DFT results

## gaseous CaO⁻, doublet, anion of: calcium monoxide
ωB97X-D3(BJ) results
d(Ca–O): 1.875 Å

## gaseous Ca(OMe)2
PBE0-D3(BJ) results
distance from the central Ca to the ligand O atom: 2.023 Å
intrinsic atomic orbital charge on the central Ca: 1.91 e
q_Bader(Ca), central atom: 1.63 e